Computed values

TaSi2 (P6222), dissolved Cr, rich limits set by the pure elements or spontaneous vacancies, ignoring other compounds by optB86b-vdW on r2SCAN geometries (remark: the same calculation in r2SCAN missed its lab check; this route is in doubt) -> equilibrium activation energy for diffusion by the Ta vacancy mechanism, relative to its most stable site (Ta-rich limit) 8.63 eV, equilibrium activation energy Q for diffusion via Ta vacancies in the Si-rich limit, measured from its lowest-energy site 7.25 eV
gaseous Sc(allyl)3⁻, doublet, anion of: tris(allyl)scandium by ωB97X-D3(BJ) -> ZPE correction 5.547 eV
elementary step SiF3I* → SiF2I* + F* on the Si-terminated (210) surface of HfSi (cell with b < c < a) by RPBE//rev-vdW-DF2 (remark: only an estimate, as no saddle converged) -> intrinsic activation energy of the surface step, from the adsorbed reactant 0.72 eV, ETS relative to the gas-phase reactant 0.65 eV
H-covered Si(001)-2×1, reaction GeH3SiH3(g) + H* → SiH3* + GeH4(g) (exchange with a surface group; the molecule's Si atom gives one of its own H atoms to the leaving group, and takes the surface's) at a surface Si atom, 2.36 nm² cell by HSE06-D3(BJ)//r2SCAN+rVV10 with a ωB97M-V cluster correction (remark: not checked against measurements) -> pre-reaction adsorption energy (negative = energetically favorable) -0.50 eV, final-state energy with the by-product desorbed, referenced to the isolated reactants -0.20 eV, E(adsorbed products before desorption) − E(separated reactants) -0.39 eV, energy change on desorption of the product molecule (adsorbed → gas) 0.19 eV
AlSb (No. 216), Si substituting for Sb at the Al core of a 30° Shockley partial, Burgers vector 1/6⟨112⟩, line along ⟨110⟩, glide plane (111), core structure: glide set, with its core atoms paired along the line, one defect per 17.5 Å of line by r2SCAN meta-GGA -> d_min(Si–X) in bulk, X = any neighboring atom, charge state -1 2.46 angstrom, q_Löwdin(Si), bulk, defect charge -1 -0.36 e
ordered In0.25Al0.75P (No. 215), interstitial B (B(i)), an ordered alloy by r2SCAN meta-GGA (remark: the spin is unsure; a lower state may be missing) -> number of unpaired electrons in the +3 charge state 0.0, number of unpaired electrons in the +2 charge state 1, number of unpaired electrons in the +1 charge state 0.0, number of unpaired electrons in the 0 charge state 1, number of unpaired electrons in the -1 charge state 0.0, local magnetic moment on the B atom in charge state +2, within its PAW sphere 0.30 Bohr magnetons
Mg/Mo co-doped orthorhombic Pbcn HfO2 with 3.12% Mg and 3.12% Mo on the cation sites, stress-free, one quasi-random Hf30MgMoO64 cell by r2SCAN meta-GGA (remark: not checked against measurements) -> total energy difference with respect to the polar Pca2_1 polymorph 5.2 meV per formula unit
the reaction Ir(CH2CHCHCH2)(Cp)* + O* → Ir(CH2CHCHCH2)* + cyclo[CH(O)CHCHCHCH]* on Ir(211) precovered with 7.7 O per nm², 1.82 nm² cell by RPBE//rev-vdW-DF2 (remark: the path's real top is probably higher; the clean surface's value is doubtful; the clean surface was searched harder than the layer; only an estimate, as no saddle converged; the clean surface's cell may differ in width; it binds differently on the clean surface) -> TS energy shift, covered minus clean surface, gas-referenced 4.04 eV
bare monoclinic ZrO2(-111) slab, one impact of a neutral 25 eV Ar atom, incident along the normal, aimed at a point 0.1 Å from the highest Zr atom, on a line that passes 1.71 Å from O at the top and 0.10 Å from Zr 0.9 Å below the top, slab at 0 K, at the moment of the greatest force on the projectile by r2SCAN+rVV10 on r2SCAN geometries (remark: not checked against measurements; one trajectory, not a mean) -> potential energy change ΔE_pot from the resting slab and far-off projectile 18.00 eV
(Sr, Ta) co-doped monoclinic ZrO2 (P21/c) with 6.25% Sr and 12.5% Ta on the cation sites, stress-free, one quasi-random Zr26Ta4Sr2O64 cell by r2SCAN+rVV10 -> mean Ta charge state from Bader partitioning, positive for electron loss 3.02 e, mean Zr charge state from Bader partitioning, positive for electron loss 2.68 e, mean Sr charge state from Bader partitioning, positive for electron loss 1.59 e, mean O charge state from Bader partitioning, positive for electron loss -1.33 e
SnO2 (No. 136), rutile-type structure, in tension along [001], other stresses relaxed by r2SCAN meta-GGA -> elastic strain energy per atom under a tensile strain of 1% 1.2 meV/atom, elastic strain energy per atom under a tensile strain of 2.5% 7.3 meV/atom, elastic strain energy per atom under a tensile strain of 5% 27.5 meV/atom, elastic strain energy per atom under a tensile strain of 7.5% 58.0 meV/atom, elastic strain energy per atom under a tensile strain of 10% 97.0 meV/atom, elastic strain energy per atom under a tensile strain of 12.5% 142.5 meV/atom
AuSn (No. 194), (10-10) slab, NiAs-type structure, 18.9 Å slab, cut between atomic planes 1.26 Å apart, with Sn outermost on both sides, reconstructed in a cell of 4.36 × 11.21 Å by r2SCAN meta-GGA -> WF 4.3 eV
amorphous In-Ga oxide (In:Ga = 1:5), In atom (with a share of the trapped electrons; neighbours O at 2.10, 2.16 and 2.24 Å; nearest metal Ga at 2.64 Å; 1.35 Å from the defect) at an O vacancy (charge 0; the missing O was bonded to 1 In and 2 Ga; nearest metals In at 1.4 Å, Ga at 1.5 Å, Ga at 2.5 Å, In at 3.4 Å and Ga at 3.6 Å) by r2SCAN ΔSCF (remark: not checked against measurements; a learned potential made the glass) -> In 3d binding energy relative to the average for indium in the defect-free film 0.02 eV
uncovered (110) face of tungsten, intact adsorbed AlMe2Cl, coverage 0.88 per nm² by r2SCAN on r2SCAN+rVV10 geometries (remark: at best metastable, as a reacted form is lower) -> post-adsorption work function φ 4.59 eV
SiO2/4H-SiC stack with (0001) and (000-1) interfaces, C atom (bonded to 4 Si at 1.85 to 2.14 Å; 3.0 Å from the defect's centre; 3.9 Å into the 4H-SiC from the interface at the Si face (0001) of 4H-SiC) at a C vacancy (charge -2; 6.4 Å into the 4H-SiC from the interface at the Si face (0001) of 4H-SiC) in a stack by PBEsol ΔSCF on HSE06 geometries (remark: atoms' shifts narrowly missed their lab check; one small model of the interface) -> C 1s binding energy shift with respect to the same atom without the defect -1.25 eV, initial-state component of the C 1s CLS vs. the same atom in the defect-free cell -1.04 eV, core-hole screening contribution to the C 1s shift with respect to the same atom in the absence of the defect -0.21 eV
surface reaction Me-amd* + O* → CH3NC(CH3)NCH2* + OH* on Co(0001), Me-amd: N,N'-dimethylacetamidinate by optB88-vdW//rev-vdW-DF2 (remark: the same calculation in rev-vdW-DF2 missed its lab check) -> Ea relative to separately adsorbed reactants 1.32 eV
amorphous In-Ga-Zn oxide (In:Ga:Zn = 3:2:1), Ga atom (with a share of the trapped electrons; neighbours O at 1.89, 1.91 and 1.91 Å; nearest metal In at 2.68 Å; 1.81 Å from the defect) at an O vacancy holding one H (charge -1; as H on metal; the missing O was bonded to 1 In, 2 Ga and 1 Zn; nearest metals Ga at 1.8 Å, In at 1.9 Å, Ga at 2.3 Å, Zn at 2.3 Å and Ga at 3.5 Å) by HSE06 on r2SCAN geometries (remark: such values missed their lab check; a learned potential made the glass; metals trap two of the electrons, and in HSE06 such forms are almost never as stable as charge +1) -> ⁷¹Ga NMR quadrupolar coupling parameter C_Q -17.5 MHz, electric field gradient asymmetry parameter 0.44
clean (101)-oriented anatase-type TiO2 surface, surface O atom (bonded to 2 Ti, and to Si of the adsorbate; 0.1 Å above the adsorbate-free surface's top heavy atom) beside reacted SiF4 (split into F3Si (on O and Ti) and F (on Ti)), coverage 0.86 per nm² by PBEsol ΔSCF on r2SCAN+rVV10 geometries (remark: its lab check passed, but had no case like this; other products may be lower) -> O 1s binding energy (referenced to the vacuum level of the adsorbate-free surface, calibrated to one measured line) 537.06 eV, O 1s chemical shift referenced to the substrate's own O 1s line 1.39 eV
one niobium atom on free-standing monolayer 1H-MoTe2 with one molybdenum vacancy, at its deepest site by r2SCAN+rVV10 -> atom-to-midplane distance of the sheet 0.00 angstrom, net Bader charge of Nb 1.21 e, Hirshfeld magnetic moment of Nb 0.08 Bohr magnetons, spin moment of the whole cell (N↑ − N↓) 1 Bohr magnetons, d_min(Nb–Te) 2.76 angstrom
bare 4H-SiC(11-20), C atom (in C2H6ClSi; bonded to 3 H and Si; one of 2 alike) of reacted SiMe3Cl (split into C2H6ClSi (on C and Si) and CH3 (on Si)), coverage 0.93 per nm² by r2SCAN+rVV10 (remark: other products may be lower) -> d(C–H) 1.09 angstrom, d(C–Si) 1.86 angstrom, height above the topmost non-hydrogen atom of the adsorbate-free surface 3.1 angstrom
a shorted capacitor of polar (Pca21) Hf0.5Zr0.5O2 (001) between W(110) electrodes, 8 cation planes thick, ordered alloy, bcc W strained to fit the film, abrupt single-domain model, polarization counted from cubic fluorite, with 1/2 F added for each outermost cation at its top interface, at the bottom electrode by LDA on r2SCAN+rVV10 geometries (remark: the same calculation in r2SCAN+rVV10 missed its lab check; includes any change in the interface's bonding) -> electron barrier change ΔΦn upon polarization switching (away from the electrode minus toward it) -0.39 eV
2H-AlN, Fe replacing Al (Fe(Al)), charge -1, spin 2, about Cs symmetry, nucleus: N with 3 Al at 1.84 to 1.85 Å and 1 Fe at 2.04 Å, 2.04 Å from the atom with the most spin, mean of 2 alike by HSE06 hybrid DFT -> ¹⁴N Fermi contact hyperfine constant 1.80 MHz, nitrogen-14 anisotropic hyperfine parameter (A∥ − a)/2 0.45 MHz, ¹⁴N quadrupole coupling constant e²qQ/h -0.10 MHz, asymmetry parameter η 0.55, Voronoi spin population of the atom 0.061 electrons, s-orbital spin population in the atom's PAW sphere 0.002 electrons
argutite (GeO2), Tc replacing Ge (Tc(Ge)), net spin 1 μB at charge +2 and 2 μB at charge +1 by HSE06 hybrid DFT (remark: such barriers missed their lab check, and real ones can be far lower) -> Marcus barrier for electron capture in charge state +2 1.86 eV, hole capture barrier Eb (classical, CCD, initial charge state q = +1) 0.01 eV, Marcus-theory energy barrier to hole capture, initial charge +1 0.01 eV
orthorhombic Sb2Se3 (Pnma), Li on Sb's site, on the 4c site with 6 Se neighbours at a mean 2.95 Å by r2SCAN+rVV10 -> lithium Bader net charge at a total defect charge of 0 0.90 e, lithium Bader net charge at a total defect charge of -2 0.90 e
In-Ga-Zn oxide (amorphous, 2:2:1 metal atomic ratio), O atom (of a hydroxyl; neighbours Zn at 2.02 Å (which has 4 O), Ga at 2.03 Å (5 O), In at 2.30 Å (6 O); H at 0.971 Å; 0.97 Å from the defect) at interstitial H (charge +1; as a hydroxyl; nearest metals Ga at 2.4 Å, In at 2.5 Å, Ga at 2.5 Å, Zn at 2.6 Å and Ga at 2.9 Å), 1 eV broadening, energy scale calibrated to ZnO's measured peak by r2SCAN with half a core hole (remark: not checked against measurements; a learned potential made the glass) -> peak absorption cross section at the oxygen K edge (1st peak out of 4) 1.66 Mb, cross section at the 2nd of 4 maxima in the O K-edge NEXAFS 1.10 Mb, σ_abs at the 3rd of 4 O K-edge peaks 0.53 Mb, peak absorption cross section σ_peak at the oxygen K edge (4th peak out of 4) 0.52 Mb
(10-10) face of beta-Si3N4 bearing 4.5 NH2 and 4.5 NH species per square nanometre, surface Si atom (bonded to 3 N, and to O of the adsorbate; 1.8 Å below the adsorbate-free surface's top heavy atom) beside reacted O3 (split into H2NO (with NH2 from the slab, with no bond to the surface) and O2 (on Si)), coverage 0.76 per nm² by r2SCAN+rVV10 (remark: other products may be lower) -> min. Si-N bond distance 1.71 angstrom, Si-N bond length (max) 1.72 angstrom, surface–adsorbate Si–O bond length 1.70 angstrom
hydroxylated α-cristobalite SiO2(101) (single silanols, 4.9 OH/nm²), band of the O-H stretch of OH bonded to Si (one mode per cell) at the reacting site before the step Ga-O-H* + HfCl4 → Ga-O-HfCl3* + HCl (earlier: GaMe3 binds at O-H and loses Me as CH4, then H2O replaces the grafted group's Me with OH, releasing CH4 (twice)), 1.6 nm² cell by DFT (PBEsol) (remark: not checked against measurements; another conformer than in r2SCAN+rVV10; rough, from few k-points) -> IIR per cell (in-plane, x + y) 410 km/mol
o-HfO2 (No. 29), Sc replacing Hf (Sc(Hf)), net spin 2 μB at charge +1 and 1 μB at charge 0 by r2SCAN meta-GGA (remark: the same atoms are lower as another defect; one charge would lose its carrier to a band) -> mass-weighted structural difference ΔQ = (Σ mi ΔR_i²)^½ between charge states +1 and 0 2.52 amu^½ Å, maximum ionic displacement between the +1 and 0 charge states 0.12 angstrom
wurtzite GaN, B replacing Ga paired with Fe replacing Ga (B(Ga)–Fe(Ga)), charge 0, C1 symmetry by HSE06 at r2SCAN's lattice -> average distance between the defect B atom and 4 neighboring N atoms 1.663 angstrom
a-In-Zn-O (cation ratio In:Zn = 1:2), Zn atom (neighbours O at 1.86, 1.88 and 1.93 Å; nearest metal Zn at 2.86 Å; 2.34 Å from the defect) at an O vacancy (charge +2; the missing O was bonded to 2 In and 2 Zn; nearest metals Zn at 2.1 Å, Zn at 2.3 Å, In at 2.4 Å, In at 2.4 Å and Zn at 2.8 Å) by HSE06 on r2SCAN geometries (remark: such values missed their lab check; a learned potential made the glass; includes a lasting rearrangement of the glass) -> C_Q (e²qQ/h) of ⁶⁷Zn 52.6 MHz, electric field gradient asymmetry parameter 0.44
ordered Hf0.5Zr0.5O2 (No. 7), Si replacing Hf paired with the O self-interstitial (Si(Hf)–O(i)), polar orthorhombic phase, Hf and Zr in alternate (001) planes, charge +1, spin 1/2, about C1 symmetry, nucleus: Si with 6 O at 1.73 to 1.88 Å, part of the defect, 1.83 Å from the atom with the most spin by HSE06 hybrid DFT (remark: this charge is never the stable one; the isotropic part lacks core polarization) -> ²⁹Si HFC Axx (principal value of smallest magnitude) 14.4 MHz, median-magnitude eigenvalue of A(²⁹Si) 16.0 MHz, silicon-29 hyperfine interaction along the principal axis of strongest coupling 16.4 MHz
cubic Y2O3 (No. 206), F replacing O (F(O)), net spin 1 μB at charge 0 and 0 μB at charge -1, in a metastable form at charge 0 by DD-r2SCAN (remark: it has rearranged away from the named sites; such values missed their lab check) -> vertical emission energy for radiative electron capture at charge state 0 0.52 eV, vertical photoionization energy for electron emission from charge state -1 2.21 eV